Q³ α-cristobalite SiO2(101) surface (4.9 SiOH nm⁻²), band of the O-H stretch of OH bonded to La (2 modes per cell) at the reacting site before the step La-O-H* + Hf(NMe2)4 → La-O-Hf(NMe2)3* + HNMe2 (earlier: LaCp3 binds at O-H and loses Cp as CpH, then H2O replaces the grafted group's Cp with OH, releasing CpH (twice)), 1.6 nm² cell | r2SCAN+rVV10 (remark: not checked against measurements; other bonds also changed, which the equation doesn't show) | out-of-plane IR intensity per cell: 46 km/mol
NH3-promoted hydrolytic Ge-H bond rupture in the GeH(SiH3)2-H cluster of SiGe in water, 3 further explicit waters, etchant at 1 mol/L, direct path with no adduct | r2SCAN-D4/SMD//B3LYP-D4 (remark: this method missed its lab check; ωB97M-V's barriers for Ge and SiGe are far above those from measured etch rates) | Gibbs free energy barrier at 25 °C (largest rise from the reactants or any preceding minimum): 127.0 kJ/mol | log10(k_Eyring/s⁻¹) per bond at 25 °C with 1 mol/L etchant: -9.4
fluorinated beta-Ga2O3(010), 11.6 F/nm², ligand transfer F* + AlCl(CH3)2 → Cl* + AlF(CH3)2, which hands Cl to a top Ga atom (originally bonded to 3 F and 2 O; already with 1 Cl in place of as many F), 1.37 nm² cell | rev-vdW-DF2//r2SCAN+rVV10 (remark: not checked against measurements; the surface is metastable, as it has a lower form) | energy of the lowest-energy bound state located relative to the separated reactants: -2.49 eV
surface reaction CH3O* → HCHO* + H* over η2-CuAl(001) (Al/Cu termination, b < c < a setting) | harmonic transition-state theory on optB88-vdW//rev-vdW-DF2 (remark: the same calculation in rev-vdW-DF2 missed its lab check on barriers) | log₁₀ of the forward rate constant k_f (s⁻¹) at 200 °C: -1.3 | log₁₀ of the forward rate constant k_f (s⁻¹) at 300 °C: 1.1 | log₁₀ of the forward rate constant k_f (s⁻¹) at 400 °C: 2.8 | log10 k_b (s⁻¹ per site, unit coverages) at 300 °C: 2.6
perovskite cell of 8 BaZrO3 units with 2 of its zirconium atoms replaced by hafnium, one quasi-random cell, stress-free, space group Cmcm, pseudocubic axes a ≤ b ≤ c, single domain at 0 K and fixed strain | DFT-LDA (remark: not checked against measurements; its symmetry isn't settled) | a-axis large-signal dielectric constant κ for a ±1 MV/cm field swing: 46.9 | polarization change ΔP along a under an applied field of 1 MV/cm: 4.07 μC/cm² | capacitive energy density at an a-axis electric field of 1 MV/cm: 2.03 J/cm³
amorphous InGaZnO4, O atom (neighbours Zn at 2.07 Å (which has 5 O), In at 2.09 Å (4 O), In at 2.12 Å (5 O), Zn at 2.13 Å (4 O); 2.48 Å from the defect) at an O vacancy holding one H (charge 0; as H on metal; the missing O was bonded to 2 In and 1 Zn; nearest metals In at 2.0 Å, In at 2.0 Å, Zn at 2.2 Å, Ga at 2.9 Å and Ga at 3.0 Å) | r²SCAN (remark: a learned potential made the glass; it may ionize in a larger cell; this form is never the stable one in HSE06) | atomic s spin population ρ_s in the PAW sphere: 0.003 electrons | p component of the local spin magnetization in the PAW sphere: 0.052 electrons
vanadium nitride (VN) (Fm-3m), in shear on (111) along [11-2], other stresses relaxed | GGA-PBEsol (remark: the same calculation in r2SCAN missed its lab check; in r2SCAN the structure is unstable, or nearly so, even before it's strained; another distortion may set in much earlier; earlier instabilities weren't tested) | theoretical strength in shear τ_th (first local maximum of the Cauchy stress): 53.1 GPa
aluminum nitride (AlN), Si_Al-Zr_Al pair, charge +1, spin 1/2, about C1 symmetry, nucleus: N with 3 Al at 1.86 to 1.88 Å and 1 Zr at 2.20 Å, 2.2 Å from the atom with the most spin | HSE | a_iso(¹⁴N): -2.40 MHz | ¹⁴N dipolar HFCC A_dip (A∥ = A_iso + 2A_dip): 1.56 MHz | ¹⁴N NQCC: 0.46 MHz | asymmetry of the EFG tensor: 0.56 | Voronoi atomic spin population ρ: 0.049 electrons | s contribution to the site's PAW-sphere spin magnetisation: -0.001 electrons
interstitial O near the interface of SiO2 on the polar faces of 4H-SiC, 3.1 Å into the amorphous SiO2 from interface 1, the Si face, (0001), of 4H-SiC against SiO2, bonded to 1 O + 1 Si at charge 0, bonded to 2 Si at charge -2 | TASK (remark: one site in one model; the same calculation in HSE06 missed its lab check) | Hubbard U of the defect level, U_eff, with q = -1 as the middle charge state: 0.08 eV
Si vacancy near the interface of a HfO2/SiO2 bilayer on Si0.75Ge0.25(001) strained to match Si, 3.1 Å into the Si0.75Ge0.25 from interface 4, the lower (001) face of Si0.75Ge0.25 against SiO2, at a site bonded to 2 Ge + 2 Si | TASK (remark: one site in one model; not converged with the cell's size; the same calculation in HSE06 missed its lab check) | ε(-1/-2) − E_VBM, Si0.75Ge0.25: 0.52 eV
adsorbed AlClF2 on Al/Ru-terminated RuAl(110) | rev-vdW-DF2 (remark: some starts fell apart, so it may be short-lived) | adsorption-induced change in zero-point energy: 0.01 eV | q_Bader(ads): -0.22 e | work function shift on adsorption at 1 adsorbate per 1.01 nm²: 0.77 eV | highest unscaled harmonic adsorbate frequency ω_max: 801 1/cm
gallium nitride (GaN) (P6_3mc), S substituting for N at an undissociated basal screw dislocation, Burgers vector 1/3⟨11-20⟩, line along ⟨11-20⟩, core structure: shuffle set, in the middle of a six-membered ring, one defect per 12.7 Å of line | r²SCAN | nearest-neighbor distance of S at the dislocation core, charge state +1: 2.30 Å | Löwdin Q(S), core site, charge state +1: -0.13 e | distance of the lowest-energy site from the dislocation core centre, charge state +1: 1.4 Å | excess Voronoi volume, in the undecorated dislocation core, of the lowest-energy site for defect charge +1: 3.2 %